Simulation summary

hydrogenated amorphous SiC with 42 atomic percent hydrogen (simulated as Si40C44H60), reaction Si-CH3 + HCl → Si-Cl + CH4 of one molecule with one Si-CH3 bond, at one 1.87 Å bond picked for a low transition state, with the attacked Si bonded to 1 H and 3 C, and the leaving C to 3 H and 1 Si at angles of 107°, 112° and 114° to the bond
functional: transition-state theory on r²SCAN+rVV10
remark: not checked against measurements; the glass is a bond-switching model; may be several orders of magnitude too high; no tunnelling or back reaction
log10 of the rate constant in s⁻¹ from the pre-reaction complex at 25 °C: -4.0
log10 of the reaction rate per bond in s⁻¹ at 25 °C, in equilibrium with the gas at 1 bar: -10.6

gaseous SiF3(NEt2)⁺, doublet, cation of: (diethylamino)trifluorosilane
functional: ωB97X-D3(BJ)
zero-point vibrational energy: 4.065 eV